clean (0001) surface of ruthenium, HfCl4 adsorbed on a full inhibitor layer of aniline (bound by aniline → C6H6N* + ½ H2; 1.9 per nm²), less one molecule per cell,, 1.57 nm² periodic slab model by r²SCAN+rVV10 => shortest Cl–Ru distance between the molecule and the surface (Cl in the molecule, Ru in the surface) 2.49 angstrom, d_min(Hf_molecule–N_inhibitor) 2.18 angstrom, shortest Hf–Ru distance between the molecule and the surface (Hf in the molecule, Ru in the surface) 2.62 angstrom, height of the precursor's Hf relative to the undisturbed layer's topmost non-H atom 0.2 angstrom, net QTAIM (Bader) charge of the adsorbed species -0.28 e